* Al2ZnRh3 in P4/mmm, tetragonal: DFT (r2SCAN) G 112 GPa, Young's modulus (Y) 285 GPa
* Ir2Mn in I4_1/amd, tetragonal: DFT (r2SCAN) G 157 GPa, Young's modulus (Y) 392 GPa